1. Mo at the Σ5 (310)[001] symmetric tilt grain boundary in bcc W, substituting for W, 6.3 solute atoms per nm²: r²SCAN + Landauer transport (remark: this method missed its lab check on pure metals' clean boundaries; may not be converged) excess specific resistance relative to the clean boundary -0.050 fΩ m², area-normalized resistance 1.08 fΩ m², R̄ 48.5 %, Landauer conductance per unit area 0.4476 ×10¹⁵ S/m²